Experiment gives SrSc2O4 (Pnma) a density of 4.59 g/cm³. According to r2SCAN, SrSc2O4 (space group Fd-3m) has a mass density of 4.046 g/cc, a mean nearest-neighbour (NN) spacing of 2.170 Å, an a-axis length of 9.256 Å and an average distance d_avg from Sr to the 4 nearest atoms of 2.326 Å. At the PBEsol level, LaLuY2O6 (space group Pm) (-1% uniaxial strain along [100]) shows a low-frequency dielectric constant of 20.3.